When Hf replacing Mg in rock-salt MgO (charge 0, spin 1, about C2h symmetry, nucleus: Mg with 6 O at 2.07 to 2.11 Å, 3.05 Å from the atom with the most spin, mean of 2 alike) is calculated with PBEsol on HSE06 geometries (remark: another electronic state than HSE06's; not a gapped ground state in this method; the sign means little, as η is near 1), the ²⁵Mg nuclear quadrupole coupling constant is -1.90 MHz.